Computed values

* CaICl (space group C2/m): HSE06 electron complexity factor (HSE06) 2, smallest principal electron effective mass (HSE06) 0.63 m0, HSE06 electron effective mass along the heaviest direction 2.40 m0, HSE06 minimum direct CB1–CB2 splitting near the CBM 0.01 eV, assured Fermi surface complexity factor for electrons from HSE06 1.4, assured electron DOS mass m_de calculated with the HSE06 hybrid functional 0.91 m0
* GaSiAs (100) (space group No. 19): r²SCAN E_vac − E_VBM 4.55 eV
* Au5CdSi (space group Cm): r²SCAN root mean square Fermi velocity 9.86 10⁵ m/s, intraband plasma frequency for a-axis polarisation 5.13 eV, b-axis plasma energy ħω_p 6.23 eV, c-axis plasma frequency 5.79 eV
* Ga2Sn (space group I41/amd): r²SCAN magnetic moment 0.00 Bohr magnetons per atom